Simulation summary

With r2SCAN+rVV10, we obtain for ZnInGaTe₄ in I-4 a m_e* in the ab plane of 0.30 mₑ and a c-axis electron effective mass of 0.50 mₑ.
Calculations on Li₄ErTm₃Te₈ in R-3m with r2SCAN+rVV10 yield a m_e* in the ab plane of 0.36 mₑ and a c-axis electron effective mass of 0.52 mₑ.
Calculations on LiTl3Np2Te6 in C2/m with r2SCAN+rVV10 yield an electron effective mass at 6° from [10−1] of 3.9 mₑ, an electron effective mass along the b axis of 8.2 mₑ and an electron effective mass at 12° from [101] of 9.9 mₑ.
Calculations on NaYGeCl₆ in P-31c with r2SCAN+rVV10 yield a m_e* in the ab plane of 4.5 mₑ and a c-axis electron effective mass of 6.9 mₑ.
With r2SCAN+rVV10, we obtain for NaTlGa₂Cl₈ in R-3 a m_e* in the ab plane of 0.86 mₑ and a c-axis electron effective mass of 3.4 mₑ.
With r2SCAN+rVV10, we obtain for C₁₂H₁₆CuN₄O₄ in P2₁/c an electron effective mass along [100] of 25 mₑ.
Calculations on AgCoF₅ in C2/c with r2SCAN+U yield an electron effective mass along the b axis of 2.5 mₑ, an electron effective mass in a direction tilted 7 degrees from the a axis of 3.7 mₑ and an electron effective mass at 7° from the normal to the ab plane of 35 mₑ.
With r2SCAN, we obtain for sulfospurrite (Ca₅Si₂O₈(SO₄)) an electron effective mass along [100] of 0.57 mₑ, an electron effective mass along the b axis of 0.58 mₑ and a c-axis electron effective mass of 0.60 mₑ.
Calculations on Ba₂PN₃ in P-1 with r2SCAN yield a m_e* at 9° from the (010) plane normal of 0.43 mₑ, an electron effective mass at 19° from the normal to the ab plane of 0.88 mₑ and an electron effective mass in a direction tilted 10 degrees from the a axis of 2.3 mₑ.
With r2SCAN, we obtain for BaO₂ in Pnma an electron effective mass along the b axis of 0.94 mₑ, a c-axis electron effective mass of 1.9 mₑ and an electron effective mass along [100] of 9.5 mₑ.
With r2SCAN+U, we obtain for MnV(P₂O₇)₂ in P1 an electron effective mass along [100] of 1.3 mₑ and an electron effective mass at 7° from the normal to the ab plane of 45 mₑ.
Calculations on C₁₇H₁₈O₅ in C2 with r2SCAN+rVV10 yield an electron effective mass along the b axis of 16 mₑ.
With r2SCAN, we obtain for KY₂AgS₄ in Cmcm an electron effective mass along [100] of 0.37 mₑ, an electron effective mass along the b axis of 1.2 mₑ and a c-axis electron effective mass of 13 mₑ.
Calculations on C11H9BrCl2O2 in P-1 with r2SCAN+rVV10 yield an electron effective mass at 11° from [1−10] of 3.8 mₑ, an electron effective mass at 11° from [11−1] of 7.7 mₑ and an electron effective mass at 8° from [101] of 18 mₑ.
Calculations on TlHg2AlBr4 in P1 with r2SCAN+rVV10 yield an electron effective mass at 10° from [1−10] of 0.36 mₑ, an electron effective mass at 23° from [111] of 1.2 mₑ and an electron effective mass at 16° from [11−1] of 1.9 mₑ.
Calculations on CrP₄O₁₁ in P2₁/c with r2SCAN+U yield an electron effective mass along the b axis of 9.0 mₑ and an electron effective mass in a direction tilted 2 degrees from the a axis of 14 mₑ.
With r2SCAN+rVV10, we obtain for FrNa₅As₂ in Immm an electron effective mass along [100] of 0.083 mₑ, an electron effective mass along the b axis of 0.10 mₑ and a c-axis electron effective mass of 0.12 mₑ.
Calculations on NaSn₂(AsO₄)₃ in R-3c with r2SCAN yield a m_e* in the ab plane of 0.34 mₑ and a c-axis electron effective mass of 0.41 mₑ.
With r2SCAN+rVV10, we obtain for NaReO₂F₄ in P-42₁m a m_e* in the ab plane of 13 mₑ.
With r2SCAN+rVV10, we obtain for C11H18N2Sn in P-1 an electron effective mass at 16° from [101] of 3.2 mₑ, an electron effective mass at 24° from [011] of 5.2 mₑ and a m_n* at 26° to the bc-plane normal of 11 mₑ.
Calculations on TbY₃V₄O₁₆ in C222 with r2SCAN yield an electron effective mass along [100] of 1.0 mₑ, an electron effective mass along the b axis of 1.4 mₑ and a c-axis electron effective mass of 1.4 mₑ.
With r2SCAN+rVV10, we obtain for Rb2CaSn2S4 in C2/m an electron effective mass along the b axis of 0.19 mₑ, an electron effective mass at 6° from the normal to the ab plane of 0.89 mₑ and an electron effective mass in a direction tilted 6 degrees from the a axis of 1.8 mₑ.
With r2SCAN, we obtain for Rb₃Ba₂PaO₆ in C2/m an electron effective mass along the b axis of 3.2 mₑ, a m_n* at 6° to the bc-plane normal of 3.9 mₑ and an effective electron mass at 6° to the c direction of 5.2 mₑ.
With r2SCAN, we obtain for Na3Bi2InS6 in C2/m an electron effective mass in a direction tilted 5 degrees from the a axis of 0.40 mₑ, an electron effective mass along the b axis of 0.43 mₑ and an electron effective mass at 5° from the normal to the ab plane of 1.4 mₑ.
Calculations on ScWReO8 in P3m1 with r2SCAN+rVV10 yield a m_e* in the ab plane of 1.8 mₑ and a c-axis electron effective mass of 39 mₑ.
Calculations on SrSnSe₂ in Pmc2₁ with r2SCAN+rVV10 yield an electron effective mass along the b axis of 0.15 mₑ, an electron effective mass along [100] of 0.22 mₑ and a c-axis electron effective mass of 0.36 mₑ.
With r2SCAN, we obtain for K₃Cd₂PdF₉ in P-3m1 a m_e* in the ab plane of 2.2 mₑ and a c-axis electron effective mass of 3.8 mₑ.
With r2SCAN+rVV10, we obtain for C₁₁H₁₂O₃ in P2₁ an electron effective mass in a direction tilted 3 degrees from the a axis of 17 mₑ and an electron effective mass along the b axis of 35 mₑ.
With r2SCAN, we obtain for Li₂NpF₈ in I4/mmm a m_e* in the ab plane of 29 mₑ and a c-axis electron effective mass of 15 mₑ.
With r2SCAN+rVV10, we obtain for C₃₀H₃₆B₂O₄ in P-1 an electron effective mass in a direction tilted 20 degrees from the a axis of 5.9 mₑ and an effective mass of electrons in the [1−10] direction of 16 mₑ.
Calculations on C₁₅H₁₂N₄OS in P-1 with r2SCAN+rVV10 yield an effective electron mass at 17° to the c direction of 1.9 mₑ, an electron effective mass in a direction tilted 22 degrees from the a axis of 8.8 mₑ and a m_e* at 21° from the (010) plane normal of 11 mₑ.
Calculations on SrMnSi₄O₁₀ in P4/ncc with r2SCAN+U yield a m_e* in the ab plane of 0.73 mₑ and a c-axis electron effective mass of 0.63 mₑ.